## bare Rh(111), surface Rh atom (bonded to 9 Rh, and to Cl of the adsorbate; level with the adsorbate-free surface's top heavy atom; one of 6 alike) beside reacted SOCl2 (split into OS (on Rh) and 2 × Cl (on Rh)), coverage 1.01 per nm²
RPBE ΔSCF on r²SCAN+rVV10 geometries results
remark: other products may be lower
core-level Rh 3d5/2 binding energy (from the Fermi level, calibrated to one measured line): 306.85 eV
core-level Rh 3d5/2 binding-energy shift (relative to the substrate's own line): -0.37 eV